α-quartz SiO2 (P3221): theory against experiment

Bulk modulus. In the lab it is 37 GPa (α-quartz). Calculations give 34.5 GPa with SevenNet-0 (machine-learned potential), 49.47 GPa with DFT-LDA, 34.99 GPa with MACE-MPA-0 (machine-learned potential), 36.82 GPa with PBE+D3(BJ), 31.5 GPa with DFT (PBEsol), 32 GPa with DFT (PBE), 40.76 GPa with BKS (force field), 38.41 GPa with Vashishta (force field), 30.67 GPa with SevenNet-l3i5 (machine-learned potential), 38.04 GPa with rigid-ion Morse (force field), 38 GPa with r2SCAN meta-GGA, 43 GPa with r2SCAN+rVV10, 38 GPa with r2SCAN+U and 44.32 GPa with CHGNet 0.3.0 (machine-learned potential).